When the (110) face of Sr<sub>2</sub>NbO<sub>3</sub>N [Cmcm, no. 63] (top layer a half layer of O, then O) is calculated with DFT (r2SCAN), the outward shift δz of outer O atoms with respect to mid-slab is -0.39 Å.
We ran DFT (r2SCAN) on the (010) face of Ag<sub>3</sub>BiCd<sub>2</sub>O<sub>6</sub> [C2/m, no. 12] (top layer Cd, then AgO<sub>2</sub>) and found that its outward shift δz of outer Cd atoms with respect to mid-slab is -0.15 Å.
When the (110) surface of BaLaRh4 [F-43m] (ending in half a plane of Rh over BaLaRh2) is calculated with DFT (r2SCAN), the work function φ is 3.0 eV.
When the (021) surface of RbMnCl3·2H2O [P-1] (ending in ClH over RbMnClH2O2, from the bulk band edges) is calculated with r2SCAN+U, the electron affinity (EA) is 1.7 eV.
When the (10-11) face of hexagonal delafossite YCuO<sub>2</sub> (top layer a half layer of Y, then O, from the bulk band edges) is calculated with hybrid DFT (HSE06), the electron affinity (EA) is -0.1 eV.
When a H<sub>i</sub> center in MgHf<sub>2</sub>O<sub>5</sub> [Cmcm, no. 63] (defect formation energy minimized over growth conditions) is calculated with r2SCAN with HSE06 band edges, the defect formation energy at the valence band maximum (q = +1) is -2.31 eV and the defect formation energy at the valence band maximum (q = -1) is 6.08 eV.
When the (010) face of Rb<sub>2</sub>Cu(H<sub>2</sub>P<sub>2</sub>O<sub>7</sub>)<sub>2</sub>·2H<sub>2</sub>O [P-1, no. 2] (top layer a half layer of O, then H, from the bulk band edges) is calculated with hybrid DFT (HSE06), the ionization potential (IP) is 8.4 eV.
We ran DFT (r2SCAN) on the (010) face of gadolinium metaborate [C2/c, no. 15] (top layer 2 B, then 2 O, from the bulk band edges) and found that its ionization potential (IP) is 7.6 eV.
We ran r2SCAN with HSE06 band edges on a Nb<sub>Lu</sub> center in scheelite lutetium niobate [I4<sub>1</sub>/a, no. 88] (remark: further charges may be stable) and found that its unpaired-electron count n<sub>unp</sub> at a net charge of +2 is 0.00, its unpaired-electron count n<sub>unp</sub> at a net charge of +1 is 1 and its unpaired-electron count n<sub>unp</sub> at a net charge of 0 is 2.
We ran r2SCAN with HSE06 band edges on a Zn<sub>Sc</sub> center in scandium(III) selenide [Fddd, no. 70] (16g position, fractional coordinates 0.12, 0.12, 0.04, growth environment where the defect forms most readily) and found that its defect formation energy at the valence band maximum (q = +1) is 1.69 eV, its defect formation energy at the valence band maximum (q = 0) is 1.55 eV and its defect formation energy at the valence band maximum (q = -1) is 1.57 eV.
When a V<sub>Y</sub> center in LuY<sub>3</sub>O<sub>6</sub> [C2, no. 5] (Wyckoff site 4c, atomic coordinates 0.0, 0.28, 0.25) is calculated with r2SCAN with HSE06 band edges, the ε(+2/+1) − E<sub>v</sub> is 0.87 eV, the E<sub>c</sub> − ε(+2/+1) is 4.72 eV, the ε(+1/0) − E<sub>v</sub> is 1.10 eV, the donor ionization energy (+1/0) is 4.50 eV, the ε(−2/−3) − E<sub>v</sub> is 1.92 eV and the E<sub>c</sub> − ε(−2/−3) is 3.67 eV.
We ran DD-RSH-CAM on an Er-on-Cu antisite defect in CuErS2 [No. 62] (remark: 4f levels left out) and found that its ε(+2/+1) − E<sub>v</sub> is 2.35 eV, its E<sub>c</sub> − ε(+2/+1) is 0.71 eV, its ε(+1/0) − E<sub>v</sub> is 2.60 eV, its donor ionization energy (+1/0) is 0.46 eV, its acceptor ionization energy (0/−1) is 2.90 eV and its E<sub>c</sub> − ε(0/−1) is 0.16 eV.
When the (V<sub>O</sub>–Y<sub>Zr</sub>) defect complex in HZO [Pc, no. 7] (ordered alloy structure) is calculated with hybrid DFT (HSE06), the E<sub>bind</sub> for Fermi energy at mid-gap (positive if bound) is 0.64 eV, the E<sub>bind</sub> for Fermi energy at the conduction band edge (positive if bound) is -0.23 eV and the E<sub>bind</sub> for neutral pair from neutral constituents (positive if bound) is 3.77 eV.
We ran hybrid DFT (HSE06) on the (001) face of Hf<sub>2</sub>NiRuSb<sub>2</sub> [I-42d, no. 122] (top layer NiRu, then Hf<sub>2</sub>Sb<sub>2</sub>, from the bulk band edges) and found that its electron affinity (EA) is 3.4 eV.
We ran r2SCAN with HSE06 band edges on a V<sub>Sb</sub> center in Cu<sub>3</sub>SbSe<sub>3</sub> [Pnma, no. 62] and found that its unpaired-electron count n<sub>unp</sub> at a net charge of -2 is 1 and its unpaired-electron count n<sub>unp</sub> at a net charge of -3 is 0.00.
We ran hybrid DFT (HSE06) on the (N<sub>B</sub>–N<sub>B</sub>) defect complex in h-boron nitride [P6<sub>3</sub>/mmc, no. 194] (remark: shallow levels aren't counted) and found that its maximum stable defect charge q is 2 e.
When the (100) face of ZrRhSi [Pnma, no. 62] (top layer Zr, then Rh) is calculated with DFT (r2SCAN), the work function φ is 2.7 eV.
When a F<sub>S</sub> center in MgHgZn<sub>2</sub>S<sub>4</sub> [I-42m, no. 121] is calculated with r2SCAN with HSE06 band edges, the ε(+1/−1) − E<sub>v</sub> is 1.91 eV and the E<sub>c</sub> − ε(+1/−1) is 0.77 eV.
We ran r2SCAN+rVV10 on the (10-2) face of C<sub>6</sub>H<sub>6</sub>O<sub>4</sub> [P2<sub>1</sub>/m, no. 11] (top layer a half layer of H, then H (out of CH), C (out of C<sub>2</sub>O), O (out of H<sub>2</sub>O), O (out of C<sub>2</sub>H<sub>2</sub>O), C<sub>2</sub>H<sub>2</sub> (out of C<sub>2</sub>H<sub>2</sub>O), 2 H (out of H<sub>2</sub>O), CO (out of C<sub>2</sub>O), C (out of CH), CO, a half layer of H and CO, from the bulk band edges) and found that its ionization potential (IP) is 7.0 eV.
When a S<sub>i</sub> center in Rb<sub>2</sub>Hg<sub>3</sub>S<sub>4</sub> [Ibam, no. 72] is calculated with hybrid DFT (HSE06), the ε(+2/0) − E<sub>v</sub> is 0.92 eV, the E<sub>c</sub> − ε(+2/0) is 1.80 eV, the ε(0/−2) − E<sub>v</sub> is 2.58 eV and the E<sub>c</sub> − ε(0/−2) is 0.15 eV.
We ran DFT (r2SCAN) on a dilute Zn solute in ScMn6Sn6 [P6/mmm] (remark: it replaces Sn) and found that its ΔH<sub>soln</sub> (at solute saturation) is 0.35 eV and its volume change is -4.7 Å³ per solute atom.
When a Na<sub>Ga</sub> center in Na<sub>2</sub>Ga<sub>2</sub>GeO<sub>6</sub> [C2/m, no. 12] is calculated with r2SCAN with HSE06 band edges (remark: further charges may be stable), the ε(−1/−2) − E<sub>v</sub> is 2.39 eV and the E<sub>c</sub> − ε(−1/−2) is 2.76 eV.
We ran r2SCAN+rVV10 on the (010) surface of DyCl3 [Cmcm] (ending in Cl over 2 Cl) and found that its γ<sub>surf</sub> is 0.1 J/m^2.
We ran hybrid DFT (HSE06) on the (010) surface of YMgInTe3 [Cmcm] (ending in In over 2 Te, from the bulk band edges) and found that its electron affinity (EA) is 3.0 eV.